Simulation summary

We ran DFT (PBEsol) on Sn4SeS3 in Pm-3m (remark: doubtful: the cell and its end members may not have kept one structure) and found that its energy of mixing from SnSe and SnS in the Fm-3m structure is 11.04 meV/atom. We ran DFT-LDA on NbWSe4 in P-6m2 and found that its density of states within about 0.4 eV of the Fermi level is 0.404 states/eV per atom.